{"compound": "tetragonal Zn3P2", "method": "rev-vdW-DF2", "energy of a Ia-3 structure above this one [eV/atom]": 0.024}